Simulation summary

| crystal | space group | case | theory | remark | result |
|---|---|---|---|---|---|
| La5IrGa2(010) slab | Pbam | 12.1 Å film | GGA-PBEsol | - | electronic DOS in a window of about ±0.2 eV centered on the Fermi energy 1.179 states/eV per atom |
| RbSc2F7 | Cmmm | - | rSCAN | doubtful | hole conductivity effective mass (directional harmonic mean) 4.607 m_0 |